Q: What does DFT-PBE give for TiMnCu2S4 (I-42m, #121) (remark: not the ground state)?
A: The computed bandgap energy is 0.67 eV.